DFT results

crystal; system; method; remark; shortest H···N hydrogen-bond distance (adsorbate O-H donor) [Å]; largest O-H bond length change, adsorbed minus free molecule [Å]; largest C-O bond length change, adsorbed minus free molecule [Å]; largest C-H bond length change, adsorbed minus free molecule [Å]
acetic acid adsorbed on α-cristobalite SiO2(101) with 4.9 NH2 per nm²; associative (non-dissociative) adsorption at 0.61 nm⁻²; r²SCAN+rVV10; the surface is metastable, as it has a lower form; 1.77; 0.041; -0.021; 0.005